First-principles data

- clean (100)-oriented TiN surface, Mo(CO)6 adsorbed on a full inhibitor layer of butanoic acid (bound by nPrCOOH → C4H7O2* + ½ H2; 5.6 per nm²), less one molecule per cell,, A = 1.78 nm² per cell: r2SCAN+rVV10 shortest distance from the molecule's C to an inhibitor's H 2.58 angstrom, height of the precursor Mo atom above the topmost heavy atom of the undisturbed layer 2.4 angstrom, net charge of the adsorbed molecule by Bader charge analysis -0.03 e